DFT results

| Compound | Case | Theory | Remark | net GPC (Mo, 100 °C) [atoms/nm²] |
|---|---|---|---|---|
| thermal ALD of Mo on Mo(110) from Mo(CO)6, then HI, then H2 | doses: 10 Pa for 2 s then 100 Pa for 10 s then 100 Pa for 10 s, with 5 s purges | a mean-field microkinetic model on r²SCAN+rVV10//rev-vdW-DF2 (worse than guessing on published processes) | this model missed its lab check; the model has no sink for the precursor's carbon, so any that stays limits growth; saturation is unsure, as dense layers rebuild the surface; no growth of Mo, with solid MoC favoured; that may be false, as this functional puts deposition too far uphill | 0.0076 |